First-principles data

formula  space group  case  functional  Ni–As distance to the 3 nearest As neighbors [Å]  Ni–As bond-stretching force constant (3 nearest As neighbours) [eV/Å²]  Ni–Ga distance to the 3 nearest Ga neighbors [Å]  Ni–Ga bond-stretching force constant (3 nearest Ga neighbours) [eV/Å²]
zinc-blende GaAs  F-43m  interstitial Ni, neutral  r2SCAN meta-GGA  2.39  3.2  2.42  2.7